Computed values

compound  symmetry  case  theory  remark  result
hexagonal YScO3  P63/mmc  ε_[1-100] = +1.6%, uniaxial  PBEsol  doubtful  harmonic mean of the directional hole effective masses 1.363 m0
Fe3TlTe3  P63/m  +2.4% uniaxial strain along [0001]  PBE  -  total magnetic moment per atom 0.89 Bohr magnetons per atom
orthorhombic InAlAsBi  Pmm2  -  PBE  -  formation energy per atom -0.11 eV atom⁻¹
BaCa3Al2Nb2O12  I4mm  -  PBEsol  doubtful  harmonic mean of the directional hole effective masses 1.364 m0
Ti2Si3C5  R3m  -0.8% uniaxial strain along [1-100]  SevenNet-l3i5+D3(BJ) (machine-learned potential)  -  E_strain 0.511 meV/atom; uniaxial stress (+ tensile, − compressive) -1.815 GPa
orthorhombic ordered NiGe0.5Si0.5  Pmc21  +1.5% (001) biaxial strain  PET-MAD-S 1.6 (machine-learned potential)  -  atomic volume 12.8 Å³ per atom
B2 PtAl  Pm-3m  -  PBEsol  -  K_0 203 GPa
ScAl4BN6  P3m1  -  PBE  -  harmonic mean of the directional hole effective masses 1.110 m0
cubic CsGeBr3  Pm-3m  -  PET-OMat-S (machine-learned potential)  -  atomic volume 35.5 Å³ per atom
rhombohedral ordered ScIn0.5Ga0.5O3  R3  ε_[1-100] = +3%, uniaxial  PBEsol  -  E_strain 6.253 meV/atom; uniaxial stress (+ tensile, − compressive) 5.851 GPa
rhombohedral ordered Hf0.2Zr0.4Ti0.4N  R-3m  ε_[0001] = -1%, uniaxial  PET-OMAD-S (machine-learned potential)  -  E_strain 0.899 meV/atom; uniaxial stress (+ tensile, − compressive) -2.583 GPa
cubic K2CuBiBr6  Fm-3m  -  PBE0  -  theoretical band gap 2.47 eV